Computed values

Q: What does DFT-r2SCAN give for an O atom (bonded to 3 In; 3.31 Å from the defect) at an O vacancy holding one H (charge -1; as H on metal; the missing O was bonded to 3 Ga; nearest metals Ga at 1.5 Å, Ga at 2.1 Å, Ga at 2.4 Å, Ga at 3.7 Å and Ga at 3.8 Å) in non-crystalline In–Ga–Zn oxide with [In]:[Ga]:[Zn] = 1:4:1 (remark: such values missed their lab check; a learned potential made the glass; metals trap two of the electrons, and in HSE06 such forms are almost never as stable as charge +1)?
A: The quadrupole coupling C_Q of ¹⁷O is 4.92 MHz and the field-gradient asymmetry η is 0.30.

Q: What does HSE06 on r2SCAN geometries give for an O atom (bonded to 2 In and 1 Ga; 3.13 Å from the defect) at an O vacancy holding two H (charge +2; as one H on metal and a hydroxyl; the missing O was bonded to 3 Ga; nearest metals Ga at 2.0 Å, Ga at 2.1 Å, Ga at 2.3 Å, Ga at 2.8 Å and Ga at 3.1 Å) in amorphous indium gallium oxide with an atomic In:Ga ratio of 1:2 (remark: such values missed their lab check; a learned potential made the glass)?
A: The quadrupole coupling C_Q of ¹⁷O is 5.80 MHz.

Q: What does DFT-r2SCAN give for an O atom (bonded to 2 In and 2 Ga; 2.86 Å from the defect) at an O vacancy (charge 0; the missing O was bonded to 2 In and 1 Ga; nearest metals Ga at 1.6 Å, In at 2.0 Å, In at 2.6 Å, In at 3.1 Å and In at 3.4 Å) in amorphous indium gallium oxide with an atomic In:Ga ratio of 2:1 (remark: such values missed their lab check; a learned potential made the glass)?
A: The quadrupole coupling C_Q of ¹⁷O is -3.41 MHz and the field-gradient asymmetry η is 0.45.

Task: estimate the HSE06 on r2SCAN geometries result for an O atom (bonded to 2 In and 2 Zn; 3.29 Å from the defect) at an O vacancy (charge 0; the missing O was bonded to 1 In and 3 Zn; nearest metals Zn at 1.9 Å, In at 2.2 Å, Zn at 2.3 Å, Zn at 2.3 Å and In at 3.3 Å) in amorphous indium zinc oxide with an atomic In:Zn ratio of 2:1 (remark: such values missed their lab check; a learned potential made the glass; includes a lasting rearrangement of the glass).
Answer: quadrupole coupling C_Q of ¹⁷O 1.76 MHz